When Pd on Si's site in 3C-SiC (F-43m) (charge +2) is calculated with hybrid DFT (HSE06) (remark: from a small supercell, whose images affect the defect strongly), the palladium–carbon distance for the 4 closest carbon neighbors is 2.00 angstrom and the Pd–C stretching force constant for the 4 nearest C neighbors is 7.6 eV/Å².